ordered Ta0.5Nb0.5As0.5P0.5 in Imm2 by LDA+SOC (remark: doubtful: the k-mesh, or the interpolation on it, may be too coarse) → electronic density of states near the Fermi level (within about 0.2 eV) 0.147 states/eV per atom